PNTe (space group Pca2₁) by r²SCAN+rVV10 => formation energy 0.23 eV/atom
ScF3 (space group P-62c) by r²SCAN => formation energy -4.12 eV/atom [experiment: ScF3 (Pm-3m): formation enthalpy -1629.2 kJ/mol (298 K)]